DFT results

A Zn atom (bonded to 4 O at 1.96 to 2.01 Å) in a-InGaZnO4 at a low density of 5.24 g/cm³ (sample 7, generated by quenching, no defect introduced) was studied in LAK on r2SCAN geometries (remark: such values missed their lab check; a learned potential made the glass; the sign means little, as η is near 1), where its quadrupole coupling C_Q of ⁶⁷Zn equals 16.1 MHz.